{"compound": "Be2Si2PBi3", "space_group": "C2", "method": "HSE12s", "calculated minimum direct band gap [eV]": 0.854}
{"compound": "NaRhTe2", "space_group": "P-3m1", "method": "optB86b-vdW", "mean atomic volume [Å^3/atom]": 25.0}
{"compound": "La2Ni2GeSi", "space_group": "P-6m2", "method": "PBEsol", "resistivity ρ at 300 K [μΩ·cm]": 56.2}
{"compound": "AlBP2", "space_group": "R3m", "system": "[1-100], [0001] shear strain component = +1.2%", "method": "PBEsol", "frequency of the lowest Γ-point optical mode (negative values denote imaginary frequencies) [1/cm]": 129.6, "average electronic part of the relative permittivity": 9.948, "orientationally averaged refractive index in the long-wavelength limit": 3.154}
{"compound": "FePtAl2", "space_group": "P4/mmm", "method": "HSE06", "bulk modulus [GPa]": 207}
{"compound": "SiS", "space_group": "Cmc21", "method": "LDA", "remark": "doubtful: the cells may differ in a second way, such as a distortion that only some of them made, so their differences needn't come from the stated change", "calculated band gap [eV]": 0.40}
{"compound": "2H-Ag", "system": "[11-20], [0001] shear strain component = +2.25%", "method": "r²SCAN", "mean NN distance [angstrom]": 2.886, "minimum distance from Ag to its nearest neighbors [angstrom]": 2.886, "largest Ag–ligand distance in the first coordination shell [angstrom]": 2.948}
{"compound": "AlAs", "space_group": "P42/mnm", "method": "r²SCAN+D3(BJ)", "remark": "doubtful: it includes the strain energy of another functional's geometry", "formation enthalpy [eV/atom]": -0.53, "observed": "AlAs (F-43m): formation enthalpy -116.3 kJ/mol (298.15 K)"}
{"compound": "ScCo2Al", "space_group": "Fm-3m", "method": "HSE06", "remark": "doubtful: the run may have ended in a false, metastable or unconverged electronic or spin state", "mean atomic volume [Å^3/atom]": 12.9}
{"compound": "ZrTeS4", "space_group": "P2/m", "method": "rVV10", "frequency of the lowest Γ-point optical mode (negative values denote imaginary frequencies) [1/cm]": 41.37}
{"compound": "CaLiAl", "space_group": "P-62m", "method": "LDA", "calculated band gap [eV]": 0.00}
{"compound": "Ta4NbW", "space_group": "C2/m", "system": "+1.6% (010) biaxial strain, out-of-plane dimension fixed", "method": "HSE06", "calculated band gap [eV]": 0.00}
{"compound": "scheelite-type BaWO4", "system": "under an applied pressure of 3 GPa", "method": "optPBE-vdW", "mean atomic volume [Å^3/atom]": 16.5}
{"compound": "IrGe", "space_group": "R-3m", "method": "optB88-vdW", "mean density of states in a window of roughly ±0.2 eV centred on EF [states/eV per atom]": 0.488, "mean Fermi velocity ⟨vF⟩ [10⁵ m/s]": 6.388}
{"compound": "Hg2Mg3S2Te3", "space_group": "Imm2", "method": "PET-MAD-S 1.6 (machine-learned potential)", "modulus of rigidity (Hill average) [GPa]": 16.12, "polycrystalline Young's modulus (Hill) [GPa]": 43.14, "isotropic Poisson ratio (VRH)": 0.338, "speed of sound (longitudinal, polycrystalline) [km/s]": 3.581, "polycrystalline transverse sound velocity [km/s]": 1.772, "θD^el [K]": 191.0}
{"compound": "AlB3As4", "space_group": "R3m", "system": "under an applied pressure of 20 GPa", "method": "r²SCAN", "calculated band gap [eV]": 0.00}
{"compound": "KGaSiS4", "space_group": "I-4", "method": "PBEsol+SOC", "hole conductivity effective mass (directional harmonic mean) [mₑ]": 1.762}
{"compound": "Ti4TaV3Mn2", "space_group": "Amm2", "system": "+3% uniaxial strain parallel to [100]", "method": "r²SCAN+SOC", "mean density of states in a window of roughly ±0.2 eV centred on EF [states/eV per atom]": 1.268, "total energy per atom referenced to zero strain [meV/atom]": 6.499, "uniaxial stress σ (positive in tension) [GPa]": 4.622}
{"compound": "Ga6AlAsSb6", "space_group": "Imm2", "system": "-0.5% uniaxial strain parallel to [100]", "method": "HSE06", "calculated band gap [eV]": 0.88}
{"compound": "B2CTe", "space_group": "I-42d", "method": "mTASK", "electron effective mass [mₑ]": 0.24}
{"compound": "NaHSe", "space_group": "Cc", "method": "PBEsol", "average electronic part of the relative permittivity": 2.983, "orientationally averaged refractive index in the long-wavelength limit": 1.727}
{"compound": "Ti3Ru4Al", "space_group": "Pmmm", "method": "LAK", "remark": "doubtful: it includes the strain energy of another functional's geometry", "formation enthalpy [eV/atom]": -0.88}
{"compound": "KYSeS", "space_group": "C2/m", "method": "PBEsol", "remark": "doubtful: it relaxed to a cell whose proportions differ from the given one's by over 8%", "mean atomic volume [Å^3/atom]": 26.9}
{"compound": "ordered MgSe0.25Te0.75", "space_group": "I-42m", "system": "+1.6% (001) biaxial strain, out-of-plane dimension fixed", "method": "r²SCAN", "remark": "without LO-TO splitting", "highest optical phonon frequency at Γ [1/cm]": 282}